Computed values

With r2SCAN ΔSCF on r2SCAN+rVV10 geometries, we obtain for a surface Al atom (bonded to 3 N and F; 1.8 Å below the adsorbate-free surface's top heavy atom) beside intact adsorbed CO on F/AlN(0001) at θ = 0.75 F per surface Al (surface concentration Γ = 1.00 nm⁻²) (remark: its lab check passed, but had no case like this; the slab has an unscreened polarization field; a bond of the surface opens) an Al 2p3/2 XPS shift due to final-state effects, measured from the substrate's own peak of 0.27 eV.